Within RPBE//rev-vdW-DF2, the surface reaction CCN_ads → CN_ads + C_ads at the Ni/Si-terminated (111) surface of NiSi (remark: not checked against measurements; the surface itself rearranges) is found to have a reaction energy with each species adsorbed separately of 0.28 eV. Within r²SCAN+rVV10 with HSE06 band edges + a hydrogenic model with r²SCAN's band mass, a F_i center in rhombohedral Sb2Te3 (remark: an unsure finite-size correction; a lower state may be missing; spin-orbit coupling matters here, and is left out; this method missed its lab check) is found to have a trap level Et − Ev (-/0) of 0.00 eV and a trap depth Ec − Et (-/0) of 0.43 eV. Within r²SCAN, the Mg_Zn–V_Ga center in InGaZnO4 (space group P2/m, No. 10) (Ga and Zn ordered in rows, charge -3, atom: O with 1 Ga at 1.86 Å, 1 Mg at 1.96 Å, 1 Zn at 1.96 Å and 1 In at 2.42 Å, 2.0 Å from the defect) is found to have a ground-state Bader charge of O of -1.37 e and a change in O Bader charge relative to the perfect crystal of -0.07 e. Within transition-state theory on r²SCAN+rVV10, the reaction C3H9Si* + H2 → C3H10Si + H* at a full inhibitor layer of (diethylamino)trimethylsilane (bound by SiMe3(NEt2) + H* → SiC3H9* + C4H11N; 0.7 per nm²) on methylated amorphous SiO2 (a model of SiOCH), with 2.8 Si-CH3 and 1.4 OH per nm² (1.45 nm² cell, gas at 10 Pa) (remark: this method missed its lab check on layers' densities and losses; one patch of a glass that a learned potential made; the slab may have a lower form) is found to have a log10 of the net rate per site in s⁻¹ at 150 °C, ignoring competing reactions of -28.1, a log10 of the net rate per site in s⁻¹ at 250 °C, ignoring competing reactions of -22.2, a log10 of the net rate per site in s⁻¹ at 350 °C, ignoring competing reactions of -18.2 and a log10 of the net rate per site in s⁻¹ at 450 °C, ignoring competing reactions of -15.3. Within HSE06-D3(BJ)//r²SCAN+rVV10, the reaction Ru(EtCp)2 → C14H17Ru* + H* (by C-H scission, and then H2O leaves to the gas; Ru(EtCp)2 = bis(ethylcyclopentadienyl)ruthenium) at a full inhibitor layer of acetylacetone (enol) (bound by Hacac + OH* → C5H7O2* + H2O; 2.8 per nm²), less one molecule per cell, on wurtzite CoO(0001) with 5.7 bridging OH per nm² (a model of cobalt's native oxide) (1.40 nm² cell) (remark: not checked against measurements) is found to have a ΔEr for forming the adsorbed products from the non-interacting reactants of 0.31 eV and a reaction energy from the separated reactants to the separated products of 1.16 eV. Within r²SCAN, interstitial N at the coincidence interface of tetragonal MoSi2(110) with Ru(0001) (one solute atom per 1.24 nm², matched at 7:19 surface cells, rotated by 4.2°, Ru strained by 1.6% and 1.3%) (remark: not checked against measurements; an idealized interface, with no sites tried inside the Ru; the conductor would break within itself first) is found to have a free-surface segregation energy from an interstitial site in bulk MoSi2 (negative if bound) (solute on the Ru fracture surface) of -4.45 eV. thermal ALD of Rh on Rh(111) from Rh(C2H4)2(acac), then O3, then H2 (doses: 10 Pa for 2 s then 100 Pa for 10 s then 100 Pa for 10 s, with 5 s purges, acac: acetylacetonate) was studied in a mean-field microkinetic model on r²SCAN+rVV10//rev-vdW-DF2 (worse than guessing on published processes) (remark: this model missed its lab check; the model has no sink for the precursor's carbon, so any that stays limits growth; the slab's lower magnetic state isn't used; self-limited growth), where its net per-cycle Rh growth at 100 °C equals 1.3 atoms/nm², its net per-cycle Rh growth at 200 °C equals 1.8 atoms/nm², its net per-cycle Rh growth at 300 °C equals 2.0 atoms/nm² and its net per-cycle Rh growth at 400 °C equals 2.7 atoms/nm². MoO2Br2 adsorbed on a full inhibitor layer of acetic acid (bound by AcOH → C2H3O2* + ½ H2; 5.6 per nm²) on bare TiN(100) (1.78 nm² cell) was studied in r²SCAN+rVV10 (remark: not checked against measurements; the adsorbed precursor is ionized, so this holds only at about one per cell), where its molecular E_ads, negative for exothermic adsorption equals -0.87 eV.